First-principles data

A neutral Co-on-Al antisite (next to 3 Al, 12 Co and 1 Ti) in TiWCo8Al2 (space group P3m1) (36-atom cell) was studied in BEEF-vdW, where its D(E) averaged from about 0.4 eV below to about 0.4 eV above E_F equals 1.348 states/eV per atom, its spin polarisation of the electronic states near the Fermi level equals -29.30 %, its total spin moment per cell equals 27.21 μB and its largest on-site spin moment equals 1.591 μB.

Within DFT (PBEsol), Sc-site Ru (site 2 of 3) in B-type scandium oxide (1 in 12) is found to have a total spin moment per cell of 1 μB and a largest on-site spin moment of 0.663 μB.

Cl-site Se (1-fold site) in diaboleite (H4Pb2CuO4Cl2) (1 in 4) was studied in DFT (PBEsol), where its total spin moment per cell equals 2.999 μB and its largest on-site spin moment equals 0.726 μB.

Within N12-SX, a thin (10-10)-oriented layer of AlSiO3 (about 8 Å thick (on the ordered crystal's own axes), with S for the outermost O) is found to have an ionization potential of 6.3 eV.

Within M06-SX, MgAu5Al (space group P4/mmm) is found to have a D(E) averaged from about 0.4 eV below to about 0.4 eV above E_F of 0.212 states/eV per atom.

Within rVV10, a two-dimensional structure of monoclinic NpSeO5 (space group P2_1/m) (1 layer) (remark: doubtful) is found to have an energy of cleavage of 0.4 J m-2.

Within HSE06 hybrid DFT, the (110) surface of Sr3Au4Cu2 (space group C2/m) (8.3 Å film) (remark: doubtful: it includes the strain energy of another functional's geometry) is found to have a surface energy of 0.7 J m-2.

Within GW (G₀W₀@PBE), orthorhombic BeZnS2 (space group Pmn2_1) is found to have a calculated bandgap energy of 4.1 eV.